Calculated properties

## PdCu2Zn (P4/mmm)
GGA-PBEsol results
resistivity of a square wire of width 8 nm at room temperature: 16.1 micro-ohm cm

## Ca2 N1 Tl9 (P-3m1, trigonal)
r²SCAN+rVV10 results
magnetic moment per atom: 0.00 Bohr magnetons per atom